{"formula": "Hf3Ge2", "sg": "P4/mbm", "case": "Sb substituting for Hf (4-fold site), 1 in 18", "xc": "DFT-r2SCAN", "N(E) within ~0.4 eV of EF [states/eV per atom]": 0.507}
{"formula": "Sr5Mg intermetallic", "sg": "R32, no. 155", "case": "Hf substituting for Sr (next to 3 Mg and 9 Sr), 1 out of 20", "xc": "DFT-PBEsol", "N(E) within ~0.4 eV of EF [states/eV per atom]": 1.330}
{"formula": "NbSiSb", "sg": "P4/nmm", "xc": "SG4", "N(E) within ~0.4 eV of EF [states/eV per atom]": 0.226}
{"formula": "rhenium ditelluride", "sg": "Pa-3, no. 205", "xc": "DFT-r2SCAN", "N(E) within ~0.4 eV of EF [states/eV per atom]": 1.058}